Simulation summary

| crystal | symmetry | method | result |
|---|---|---|---|
| triclinic C18H22CuN4O8S2 | P-1 | r2SCAN+rVV10 | average net Bader charge per N atom -1.15 e; average net Bader charge per H atom 0.21 e; average net Bader charge per Cu atom 1.04 e; average net Bader charge per C atom 0.16 e; average net Bader charge per O atom -1.35 e; average net Bader charge per S atom 3.40 e |
| orthorhombic PRhV | Pnma | DFT (r2SCAN) | average net Bader charge per V atom 1.20 e; average net Bader charge per Rh atom -0.50 e; average net Bader charge per P atom -0.70 e |
| monoclinic C16H12N2S2 | P21/m | r2SCAN+rVV10 | average net Bader charge per C atom 0.02 e; average net Bader charge per H atom 0.07 e; average net Bader charge per N atom -0.67 e; average net Bader charge per S atom 0.10 e |
| FeRuRh2 | P4/mmm | DFT (r2SCAN) | average net Bader charge per Fe atom 0.58 e; average net Bader charge per Ru atom 0.16 e; average net Bader charge per Rh atom -0.37 e |
| hexagonal Cu6Ni2Pd | P-6m2 | DFT (r2SCAN) | average net Bader charge per Ni atom -0.05 e; average net Bader charge per Pd atom -0.18 e; average net Bader charge per Cu atom 0.05 e |
| Ni14RhPt | Amm2 | DFT (r2SCAN) | average net Bader charge per Ni atom 0.06 e; average net Bader charge per Rh atom -0.23 e; average net Bader charge per Pt atom -0.63 e |
| monoclinic NbO8P2Tl | P21/c | DFT (r2SCAN) | average net Bader charge per Tl atom 0.86 e; average net Bader charge per Nb atom 2.92 e; average net Bader charge per P atom 3.89 e; average net Bader charge per O atom -1.45 e |
| C12H8BrCuN2 | P-1 | r2SCAN+rVV10 | average net Bader charge per N atom -1.32 e; average net Bader charge per H atom 0.09 e; average net Bader charge per Cu atom 0.68 e; average net Bader charge per C atom 0.16 e; average net Bader charge per Br atom -0.65 e |
| trigonal Hg2Tl7 | P-3m1 | DFT (r2SCAN) | average net Bader charge per Hg atom -0.30 e; average net Bader charge per Tl atom 0.09 e |
| Sr2RhZrO6 | P-1 | DFT (r2SCAN) | average net Bader charge per Sr atom 1.63 e; average net Bader charge per Rh atom 1.66 e; average net Bader charge per Zr atom 2.59 e; average net Bader charge per O atom -1.25 e |
| orthorhombic H2PaTe | Pmmn | DFT (r2SCAN) | average net Bader charge per Pa atom 1.98 e; average net Bader charge per H atom -0.56 e; average net Bader charge per Te atom -0.85 e |
| palladseite (Pd17Se15) | - | DFT (r2SCAN) | average net Bader charge per Pd atom 0.18 e; average net Bader charge per Se atom -0.20 e |